Calculated properties

L21 ScPd2Al by PET-OMAD-S (machine-learned potential) → formation energy from the elements -0.95 eV atom⁻¹